Computed values

## single Sr atom on free-standing monolayer 1H-MoSe$_2$ with a single Mo vacancy, in its adsorbed configuration
r2SCAN+rVV10 results
net atomic charge of Sr from Bader analysis: 1.50 e
local magnetic moment on the Sr atom from Hirshfeld partitioning: 0.01 Bohr magnetons
total magnetisation: 2 Bohr magnetons
shortest Sr-Se distance: 2.82 Å